Computed values

formula, symmetry, system, functional, remark, result
cubic Ba3La2Si3O12, "Ia-3d, cubic", -, DFT (r2SCAN), -, net magnetic moment 0.0 μB per atom
cubic Pd2CuSb, "Fm-3m, cubic", -, DFT (r2SCAN), -, volume 16 Å³ per atom
RbPb12MoS14, R-3, -, r2SCAN+rVV10, -, volume 26 Å³ per atom
tetragonal Cs2InBr5, "P4/mmm, tetragonal", -, QSGW, -, least direct gap by QSGW 5.16 eV
Mg3Ga2SnO8, P2/m, carriers: electrons, "HSE06 with spin-orbit coupling where it matters, at 300 K", -, density-of-states mass of the electrons in HSE06 0.31 mₑ
cubic RbBaScMoO6, "F-43m, cubic", -, DFT (r2SCAN), -, volume 13 Å³ per atom
ZrGe2, Cmcm, -, DFT (r2SCAN), -, formation energy -0.6 eV per atom
HfFeSi, Pnma, -, DFT (r2SCAN), -, computed band gap 0.0 eV
orthorhombic Nb4MoO13, "Pmm2, orthorhombic", -, DFT (r2SCAN), -, volume 14 Å³ per atom
alpha-magnesium orthogermanate(121), -, -, r2SCAN+rVV10, perhaps lowered by a distortion, surface energy 1.6 J/m²
triclinic BaCa7Nb8F48, "P1, triclinic", -, DFT (r2SCAN), -, volume 18 Å³ per atom
monoclinic CsNa2AlO3, "C2/m, monoclinic", -, DFT (r2SCAN), -, volume 16 Å³ per atom
ScAlO3, C2/m, -, DFT (r2SCAN), -, electron self-trapping energy 0.38 eV; depth of the self-trapped electron's level 1.43 eV; depth of the level of an electron self-trapped on Sc 1.43 eV
trigonal ZrAl4C4, "P-3m1, trigonal", start: HSE06, G0W0@HSE06, -, least direct gap by G0W0 from HSE06 1.50 eV; excess of the least direct gap over the band gap by G0W0 from HSE06 0.85 eV
orthorhombic Hg2CdTeSe2, "Cmc21, orthorhombic", -, r2SCAN+rVV10, -, net magnetic moment 0.0 μB per atom
orthorhombic BeGaB3O7(110), "C2221, orthorhombic", -, DFT (r2SCAN), -, ionization potential 7.1 eV
monoclinic GdIn15Te8Se16, "Cm, monoclinic", -, r2SCAN+rVV10, -, volume 34 Å³ per atom
CuNO3, R-3c, (10-14) surface, DFT (r2SCAN), -, ionization potential 5.1 eV
rhombohedral BaCaMgMoO6, "R3, rhombohedral", -, DFT (r2SCAN), -, density 5.21 g/cm³; cohesive energy 5.69 eV/atom
cubic CaCu3Al4O12, "Im-3, cubic", -, DFT (r2SCAN), -, bulk modulus 222 GPa
KTh2S4, P21/m, -, DFT (r2SCAN), the magnetic order is undecided, largest atomic moment 0.16 μB; magnetisation 0.05 T; size of the spin polarisation at Fermi level 77 %
monoclinic Li6TlSn8Br24, "C2, monoclinic", -, the Bethe-Salpeter equation (on r2SCAN's bands), -, binding energy of the lowest singlet exciton by the Bethe-Salpeter equation 0.449 eV; separation of the lowest singlet from the first that isn't dark 78 meV; height of the lowest singlet exciton above the lowest triplet 23.4 meV
Hg2Zn5Al2Se6S4, P-4m2, (001) surface, r2SCAN+rVV10, -, semilocal ionisation energy 6.90 eV; semilocal electron affinity 6.01 eV
monoclinic Sr5Bi2Te2, "P21/c, monoclinic", neutral tellurium vacancy, r2SCAN+rVV10, -, change of the net moment by a vacancy 0.00 μB